DFT results

r2SCAN predicts that YNiCuIn (space group F-43m) has an average Bader volume of Y of 14.4 Å³, an average Bader volume of Ni of 17.7 Å³, an average Bader volume of Cu of 16.9 Å³ and an average Bader volume of In of 20.7 Å³.
r2SCAN+rVV10 predicts that Bi1 Ge1 Te3 (space group P21/m, #11) has an elastic shear modulus of 9.9 GPa, a Young's modulus of 26.9 GPa, a Poisson's ratio ν of 0.36, a density ρ of 6.98 g/cm^3, a bulk modulus B of 30.3 GPa and a universal anisotropy of 2.1.
r2SCAN predicts that F6 In1 Sc1 (space group R-3, #148) has an elastic shear modulus of 22.7 GPa, a Young's modulus of 42.7 GPa, a Poisson's ratio ν of -0.06, a density ρ of 3.72 g/cm^3, a bulk modulus B of 7.9 GPa and a universal anisotropy of 6.1.
r2SCAN+rVV10 predicts that Cl4 Cu2 Li1 Rb1 (space group I222, #23) has a formation energy of -1.40 eV atom⁻¹.
r2SCAN+U predicts that Ba1 Cr1 F4 (space group C2/m, #12) has a pressure coefficient of the band gap dE_g/dP of -10.2 meV/GPa, a computed bandgap volume deformation potential αV of 0.37 eV, a computed slope of the minimum direct gap vs. ln(V/V0) of 1.79 eV, a volume scaling exponent of the magnetic moment of 0.03 and a bulk modulus B of 36.5 GPa.
r2SCAN predicts that Al7 Y3 Zn2 (space group R-3m, #166) has a N(EF) of 0.29 per eV per atom.
r2SCAN+rVV10 predicts that Bi2 Te3 (space group C2/m, #12) (remark: elastically unstable) has a C46 of 15.9 GPa.
r2SCAN+rVV10 predicts that Cl8 Li2 Sn1 Th1 (space group P-1, #2) has a zz component of the Li electric-field-gradient tensor in its principal axis system of 0.088 ×10²¹ V/m², an electric field gradient asymmetry η at the lithium nucleus of 0.33, a Li quadrupolar coupling magnitude of 0.085 MHz, a highest NQR transition frequency for Li of 0.043 MHz, a zz component of the Th electric-field-gradient tensor in its principal axis system of 25.5 ×10²¹ V/m² and an electric field gradient asymmetry η at the thorium nucleus of 0.16.
r2SCAN+rVV10 gives Ba4 Ir1 (space group Cmmm, #65) an average Bader volume of Ba of 52.8 Å³ and an average Bader volume of Ir of 45.3 Å³.
r2SCAN gives Ba2 O7 V2 (space group C2/m, #12) a valence-band separation Ev1 − Ev2 of 0.04 eV.
r2SCAN shifted to the HSE06 gap predicts that As1 Ca1 P1 (space group C2, #5) has a refractive index at 589 nm in a direction 48° from the a axis of 3.61, a refractive index at 24° from [001] at a wavelength of 589 nm of 3.92 and a refractive index along the b axis at 589 nm of 4.12.
r2SCAN predicts that Cu4 Mn1 (space group I4/m, #87) has a reflectance at 450 nm of 53 %, a reflectance at 550 nm of 54 %, a reflectance at 633 nm of 54 % and a reflectance at 650 nm of 55 %.
r2SCAN predicts that Ti (space group Cmcm) has a magnetic moment of 0.01 μB/atom.
r2SCAN+rVV10 shifted to the HSE06 gap predicts that Ga2 I3 Na1 (space group I4/mmm, #139) has a zero-frequency electronic refractive index of 2.55, a high-frequency relative permittivity of 6.49, a 589 nm refractive index of 2.93, a double refraction at long wavelengths of 0.144, a double refraction for 589 nm light of 0.328 and an optical absorption edge at 1 μm⁻¹ (direct transitions only) of 2.21 eV.
r2SCAN gives Al1 Ta1 Zn2 (space group P4/mmm, #123) a (ρλ)_max (worst transport axis) of 17.1 ×10⁻¹⁶ Ω m².
HSE06 predicts that Ca2AlO4 (space group I4/mmm) has a largest magnitude of the magnetisation integrated over one O-centred atomic sphere of 0.27 μ_B.
r2SCAN+rVV10 gives Ga1 Ge1 S1 (space group R-3m, #166) a computed energy gap of 0.40 eV.
r2SCAN predicts that Au3 Sc1 (space group I4/mmm, #139) (remark: metallic, and in good metals electrons carry most of the heat) has a Pugh's ratio B/G of 3.59, a longitudinal elastic wave velocity (vl) of 3.56 km s⁻¹, a transverse speed of sound of 1.61 km s⁻¹, a mean sound velocity vm of 1.81 km s⁻¹, a Debye temperature TD of 206 K and a κ_min of 0.55 W/(m K).
r2SCAN+rVV10 gives K2AgSnCl8 (space group P-1) an average Bader volume of K of 20.9 Å³, an average Bader volume of Ag of 18.2 Å³, an average Bader volume of Sn of 12.5 Å³ and an average Bader volume of Cl of 31.7 Å³.
r2SCAN gives Mg2Ag5Au (space group Pbam) a zz component of the Mg electric-field-gradient tensor in its principal axis system of 0.19 ×10²¹ V/m², an electric field gradient asymmetry η at the magnesium nucleus of 0.22, a Mg quadrupolar coupling magnitude of 0.933 MHz and a highest NQR transition frequency for Mg of 0.277 MHz.
r2SCAN+rVV10 gives Bi2 F12 Zn1 (space group P-1, #2) an effective mass of holes at an angle of 6° to [1−10] of 7.4 m₀ and an effective mass of holes at an angle of 12° to [110] of 30 m₀.
r2SCAN gives Cr1 Mg2 S8 V3 (space group R-3m, #166) an effective density of states in the valence band at room temperature of 3e+20 cm⁻³, a ΔE to next VB (same spin) of 0.10 eV and a separation of the valence-band edges of the two spin channels of 0.78 eV.
r2SCAN+U predicts that Ba1 Ni4 O8 (space group R-3m, #166) has a zz component of the Ba electric-field-gradient tensor in its principal axis system of -36.2 ×10²¹ V/m², an electric field gradient asymmetry η at the barium nucleus of 0.00, a Ba quadrupolar coupling magnitude of 206 MHz and a highest NQR transition frequency for Ba of 103 MHz.
r2SCAN+U gives Hg2Mn2SF6 (space group Fd-3m) a conduction-band effective mass of 0.44 m₀.
r2SCAN+rVV10 predicts that C14H12ClCuN2O4 (space group C2/c, #15) has a formation energy of -0.26 eV atom⁻¹.
HSE06 gives F5 Mo1 Sr1 (space group C2/c, #15) a largest magnitude of the magnetisation integrated over one Mo-centred atomic sphere of 1.69 μ_B.
r2SCAN gives Co2 Pt1 W1 (space group I-4m2, #119) a volume scaling exponent of the magnetic moment of 2.12 and a bulk modulus B of 251 GPa.
r2SCAN gives Eu1 Ga2 O4 (space group Ama2, #40) a Eu magnetic moment of 6.69 μ_B.
r2SCAN gives Al1 B2 Ru5 Zr2 (space group P4/mbm, #127) an Al quadrupolar coupling magnitude of 3.09 MHz, a highest NQR transition frequency for Al of 0.926 MHz, a zz component of the B electric-field-gradient tensor in its principal axis system of 0.12 ×10²¹ V/m², an electric field gradient asymmetry η at the boron nucleus of 0.72, a B quadrupolar coupling magnitude of 0.115 MHz and a highest NQR transition frequency for B of 0.062 MHz.
r2SCAN gives Ga3 Sc2 Sn3 (space group Pmmm, #47) a reflectance at 450 nm of 64 %, a reflectance at 550 nm of 69 %, a reflectance at 633 nm of 73 % and a reflectance at 650 nm of 72 %.
r2SCAN+U predicts that Ni1 O24 P6 Sb3 (space group R3, #146) has a bulk elastic modulus of 72 GPa.
r2SCAN shifted to the HSE06 gap gives F9 K3 Li2 Ru1 (space group P-3m1, #164) a computed optical absorption onset relative to Eg of 0.03 eV, an optical absorption edge at 10 μm⁻¹ (direct transitions only) of 4.68 eV, a direct absorption coefficient at 589 nm of 0.00 per μm and an ideal solar cell efficiency for a 0.5 μm thick absorber with direct absorption only of 2.9 %.